First-principles data

[r2SCAN] rhombohedral MgIn2IrO6 in R3: Ir spin moment magnitude (with SOC) = 0.11 Bohr magnetons
[r2SCAN] rhombohedral Ca3CoIrO6 in R-3c: Ir spin moment magnitude (with SOC) = 0.26 Bohr magnetons
[r2SCAN] Sr3CoIrO6 in R-3c: Ir spin moment magnitude (with SOC) = 0.24 Bohr magnetons
[r2SCAN] Rb6PuO6 in R-3: Pu spin moment magnitude (with SOC) = 0.00 Bohr magnetons, total spin moment (SOC included) = 0.00 μB per formula unit
[r2SCAN+rVV10] rhombohedral Ba3MnPaS6 in R-3c: Mn spin moment magnitude (with SOC) = 4.30 Bohr magnetons, Pa spin moment magnitude (with SOC) = 0.85 Bohr magnetons
[r2SCAN] monoclinic CaIrF6·2H2O in P21/c: Ir spin moment magnitude (with SOC) = 0.08 Bohr magnetons
[r2SCAN] trigonal CsKIrF6 in P312: Ir spin moment magnitude (with SOC) = 0.08 Bohr magnetons, total spin moment (SOC included) = 0.16 μB per formula unit
[r2SCAN] orthorhombic URuSi in Pnma: U spin moment magnitude (with SOC) = 1.84 Bohr magnetons
[r2SCAN+rVV10] monoclinic Ag2IrCl8 in C2/m: Ir spin moment magnitude (with SOC) = 0.35 Bohr magnetons, total spin moment (SOC included) = 0.74 μB per formula unit
[r2SCAN+rVV10] RbLiIrCl6 in P312: Ir spin moment magnitude (with SOC) = 0.05 Bohr magnetons, total spin moment (SOC included) = 0.10 μB per formula unit
[r2SCAN] pyrochlore Y2Ir2O7: Ir spin moment magnitude (with SOC) = 0.33 Bohr magnetons, total spin moment (SOC included) = 1.29 μB per formula unit
[r2SCAN] monoclinic Li2MgIrO4 in P2/m: Ir spin moment magnitude (with SOC) = 0.35 Bohr magnetons, total spin moment (SOC included) = 0.78 μB per formula unit
[r2SCAN] monoclinic La2CuIrO6 in C2/m: Ir spin moment magnitude (with SOC) = 0.37 Bohr magnetons
[r2SCAN] monoclinic Sr6TiIr2O12 in C2/m: Ir spin moment magnitude (with SOC) = 0.28 Bohr magnetons
[r2SCAN] monoclinic Na4PtO4 in C2/m: Pt spin moment magnitude (with SOC) = 0.59 Bohr magnetons
[r2SCAN+rVV10] monoclinic LiAg2IrCl8 in P2/m: Ag spin moment magnitude (with SOC) = 0.21 Bohr magnetons, Ir spin moment magnitude (with SOC) = 0.17 Bohr magnetons